First-principles data

Q: What does RPBE ΔSCF on r2SCAN+rVV10 geometries give for an N atom (bonded to H and 2 Si) of intact adsorbed SiMe3(NHSiMe3) on clean (110)-oriented RuAl surface (1.00 nm⁻² coverage) (remark: not checked against measurements; at best metastable, as a reacted form is lower)?
A: The core-level N 1s binding-energy shift (relative to N bonded to H and 2 Si in gaseous SiMe3(NHSiMe3), after adding the adsorbate-free surface's work function) is -0.68 eV.

Task: estimate the HSE06 ΔSCF on r2SCAN+rVV10 geometries result for an N atom (in C8H22HfN3; bonded to 2 H and Hf; accepting an H bond from O) of the adsorbed product of the step O-Hf(NEt2)3* + NH3 → O-Hf(NH2)(NEt2)2* + HNEt2 (earlier: Hf(NEt2)4 binds at O-H and loses NEt2 as HNEt2) on α-cristobalite SiO2(101) with 4.9 single silanols per nm² (coverage 0.61 per nm²) (remark: not checked against measurements; the product may have lower forms).
Answer: N 1s CLS relative to N coordinated to 3 H in an isolated NH3 molecule -2.11 eV

Q: What does PBEsol ΔSCF on r2SCAN+rVV10 geometries give for an N atom (bonded to 2 C and Hf) of intact adsorbed Hf(NMe2)4 on bare Mo(110) (coverage 0.89 per nm²) (remark: not checked against measurements; the hole is probably overscreened in this small cell; a charge-transfer final state, so the main line may lie higher)?
A: The work-function-corrected N 1s BE shift (adsorbate-free surface Φ added) relative to N bonded to 2 C and Hf in gas-phase TDMAHf is 0.04 eV.

Q: What does r2SCAN ΔSCF on r2SCAN+rVV10 geometries give for an N atom (in C8H25HfN4; bonded to H, 2 C and Hf; donating an H bond to O) of reacted Hf(NMe2)4 (turned into C8H25HfN4 (with H from the slab, on O)) on β-Si3N4(0001) (6.0 OH/nm², 6.0 NH/nm²) (0.67 nm⁻² coverage) (remark: not checked against measurements; the surface is metastable, as it has a lower form; other products may be lower)?
A: The N 1s binding energy shift relative to N bonded to 2 C and one Hf in gas-phase TDMAH is 2.79 eV, the initial-state term of ΔEB(N 1s), referenced to N coordinated to 2 C and Hf in the free Hf(NMe₂)₄ molecule is 3.09 eV and the final-state relaxation part of the N 1s chemical shift relative to N bonded to 2 C and one Hf in an isolated Hf(NMe2)4 molecule is -0.30 eV.

Task: estimate the HSE06 ΔSCF on r2SCAN+rVV10 geometries result for an N atom (in C6H18HfN3; bonded to 2 C and Hf, and to Hf of the surface; one of 2 alike) of the adsorbed product of the step O-H* + HfCp(NMe2)3 → O-Hf(NMe2)3* + CpH on hydroxylated monoclinic HfO2(-111) surface (2.3 terminal OH/nm², 2.3 bridging OH/nm²) (0.76 nm⁻² coverage) (remark: not checked against measurements; the product may have lower forms).
Answer: N 1s core-level shift relative to N bonded to 2 C and one Hf in gas-phase CpHf(NMe2)3 0.22 eV

Q: What does PBEsol ΔSCF on HSE06 geometries give for an N atom (bonded to 1 H at 1.01 Å and 2 Si at 1.72 to 1.74 Å; 3.6 Å into the amorphous Si3N4 from the interface) in a stack of SiO2/Si3N4 stack (structure 2) (remark: atoms' shifts narrowly missed their lab check; one small model of the interface)?
A: The N 1s binding energy shift relative to the average inside the amorphous Si3N4 is 0.24 eV, the initial-state ΔBE(N 1s) vs. mean line in the a-Si3N4 interior is -0.22 eV and the final-state term of ΔEB(N 1s) relative to the mean line inside the a-Si3N4 is 0.46 eV.

Task: estimate the r2SCAN ΔSCF on HSE06 geometries result for an N atom (bonded to 4 Ga at 1.94 to 1.96 Å; 1.3 Å into the Al0.25Ga0.75N from the interface at the metal face (0001) of Al0.25Ga0.75N) in a stack of Si3N4/Al0.25Ga0.75N structure with polar interfaces (remark: atoms' shifts narrowly missed their lab check; one small model of the interface).
Answer: N 1s binding energy shift relative to the average inside the Al0.25Ga0.75N layer 0.13 eV

Q: What does PBEsol ΔSCF on r2SCAN geometries give for Pt at an interstitial site in α-gallium mononitride (charge 0, atom: N with 3 Ga at 1.87 to 1.96 Å and 1 Pt at 2.05 Å, 2.0 Å from the defect) (remark: such values missed their lab check)?
A: The ΔBE(N 1s) vs. defect-free bulk is -0.58 eV.

Task: estimate the r2SCAN ΔSCF on r2SCAN+rVV10 geometries result for an N atom (bonded to H, N and C) of intact adsorbed benzotriazole on clean Si(100)-p(2×2) with buckled dimers (0.85 nm⁻² coverage) (remark: not checked against measurements; less sure, as electrons probably drifted into a level that the hole pulls down).
Answer: core-level N 1s binding-energy shift (relative to N bonded to H, C and N in gaseous benzotriazole) -0.01 eV and final-state (screening) part of the N 1s shift (relative to N bonded to H, C and N in gaseous benzotriazole) -2.23 eV

Q: What does HSE06 ΔSCF on r2SCAN+rVV10 geometries give for an N atom (in C12H33HfN4; bonded to 2 C and Hf; one of 2 alike) of reacted Hf(NEtMe)4 (turned into C12H33HfN4 (with H from the slab, on O and Zr)) on hydroxylated monoclinic ZrO2(-111), with 4.5 bridging OH per nm² (coverage 0.75 per nm²) (remark: not checked against measurements; other products may be lower)?
A: The XPS chemical shift of N 1s referenced to N bonded to 2 C and one Hf in TEMAHf vapor is -0.52 eV.